r²SCAN+rVV10 gives the polar o-phase of ZrO₂ (Pca2₁) ((101) film at -2% biaxial strain) an average Z*_Born(Zr) of 5.37 e and an average Z*_Born(O) of -2.69 e.